First-principles data

[rSCAN] Fe6GaGe (space group #123), (001) in-plane biaxial strain of +1.5%: volume per atom = 12.3 Å^3/atom
[MS-B86bl] PdPtZnTe6 (space group #149) (remark: doubtful: it includes the strain energy of another functional's geometry): formation energy per atom = -0.30 eV atom⁻¹